Compound & Symmetry & Case & Method & Remark & Result \\
\hline
PtTa2Se6 & - & neutral Pt-on-Se antisite (site 2 of 3) in a sheet, 27-atom cell & PBEsol & doubtful & work function 4.8 eV \\
La8IrPt5 & I-4 & Hf substituting for La (next to 3 Pt), 6.25% Hf & r²SCAN+rVV10 & - & density of states within about 0.4 eV of the Fermi level 0.784 states/eV per atom \\
InGa4As3Sb2 & R3m & (11-20) surface, 6.3 Å film & PBEsol & - & electron affinity 4.7 eV \\
La₃ScZn₄(110) surface & P4/mmm, No. 123 & 9.8 Å thin film & HSE03 & - & density of states within about 0.2 eV of the Fermi level 1.002 states/eV per atom \\
Mn4Co6SiGe & Amm2 & - & r²SCAN & - & magnetic moment 1.5 μB per atom \\
Y₂PtAl(110) surface & P4/mmm, No. 123 & 10.0 Å thin film & SG4 & doubtful: it includes the strain energy of another functional's geometry & surface energy 1.3 J/m² \\
SrV₂O₅ & P2₁/m, No. 11 & neutral O vacancy (next to 3 V), 32 atoms per supercell & PBEsol & doubtful: it relaxed to a cell whose proportions differ from the given one's by over 8% & net spin moment of the cell 0.001 μB; largest spin moment on one atom 0.953 μB \\
TiNb₅Ge₂ & Amm2, No. 38 & - & PBEsol & - & formation energy -0.3 eV per atom \\
Fe₂Ni₃Cu(110) surface & P4/mmm, No. 123 & 7.0 Å thin film & HSE06 & doubtful: the run may have ended in a false, metastable or unconverged electronic or spin state & magnetic moment 1.5 μB per atom \\
WReS₄ & P1̄, No. 2 & free-standing 2D crystal, 2 ML & r²SCAN+D3(BJ) & doubtful: the gap is so narrow that the bands may be crossed or inverted & theoretical smallest direct gap 0.349 eV \\
ordered Hf₀.₆Zr₀.₄S₁.₈Se₀.₂ & P3m1, No. 156 & Cl-on-S substitution (site 7 of 9), 1 out of 27 & PET-OMat-S (machine-learned potential) & doubtful: it includes the strain energy of another functional's geometry & substitution energy -0.4 eV \\
Sr₂ZrPbO₆ & R3, No. 146 & - & r²SCAN & doubtful & formation energy -2.8 eV per atom \\
Rb₂Cu₂HfTe₄(110) surface & C2/m, No. 12 & 11.9 Å thin film & HSE06 & - & theoretical band gap 1.3 eV \\
FePt₄(100) surface & I4/m, No. 87 & 9.2 Å thin film & HSE12s & - & work function 5.0 eV \\
ScPd₄Au₅ & P1̄, No. 2 & - & r²SCAN+SOC & doubtful: it includes the strain energy of another functional's geometry & formation energy -0.4 eV per atom \\
Cd2Zn5Te7 & R3m & neutral Te vacancy (site 2 of 7), 42-atom cell, from the pure elements & SevenNet-l3i5+D3(BJ) (machine-learned potential) & - & formation energy 3.0 eV \\